compound, system, theory, average O–Ga bond length over 3 bonds to the defect O [Å]
alpha-GaN, "substitutional oxygen impurity at the nitrogen site adjacent to a vacancy on the gallium sublattice (O_{N}–V_{Ga}), Cs-symmetric defect, net charge -2", HSE06 at r2SCAN's lattice, 1.901